Calculated properties

## V3TaSe10 [Pm]
r2SCAN+rVV10 results
remark: doubtful: it includes the strain energy of another functional's geometry
alloy formation enthalpy from the Pmmn parent compounds V2Se5 and Ta2Se5: 4.045 meV atom⁻¹